Simulation summary

Calculations on a shorted capacitor of wurtzite Al0.86B0.14N (0001) between W-ended WN(0001) electrodes (8 cation planes thick, ordered alloy with zigzag chains of the rarer cation, NiAs-type WN strained to fit the film, single domain, at the interface that the polarization points toward) with r2SCAN+rVV10 (remark: not checked against measurements; the electrode is strained by up to 5.5%; an interface reacted) yield a number of contacts per unit area between film N and electrode W atoms of 1.8 per nm², a shortest N(film)–W(electrode) distance of 2.06 Å, an average length of interfacial contacts between N atoms of the film and W atoms of the electrode of 2.06 Å, a number of contacts per unit area between film B and electrode W atoms of 1.8 per nm², a shortest B(film)–W(electrode) distance of 2.36 Å and an average length of interfacial contacts between B atoms of the film and W atoms of the electrode of 2.36 Å.